Computed values

Calculations on WAg$_{2}$Se$_{4}$ [I$\bar{4}$2m, #121] with r2SCANh yield a magnetic moment per atom of 0.00 μB/atom.
Calculations on NaTeOF$_{5}$ [P1, #1] with r2SCAN+rVV10 yield a magnetic moment per atom of 0.00 μB/atom.
With DFT-r2SCAN, we obtain for Mg$_{3}$YSrLiN$_{4}$ [P2$_{1}$/m, #11] a magnetic moment per atom of 0.00 μB/atom.
With DFT-r2SCAN, we obtain for CoSn2Ge [Cmce] a magnetic moment per atom of 0.00 μB/atom.